Calculated properties

Formula  System  Theory  Remark  ⁷¹Ga quadrupolar coupling constant C_Q [MHz]
am-InGaZnO$_{4}$  Ga atom (bonded to 4 O; 3.59 Å from the defect) at an O vacancy (charge 0; the missing O was bonded to 3 In and 1 Zn; nearest metals Zn at 1.6 Å, In at 1.6 Å, In at 2.3 Å, In at 2.5 Å and Ga at 3.6 Å)  LAK on r2SCAN geometries  such values missed their lab check; a learned potential made the glass  -12.1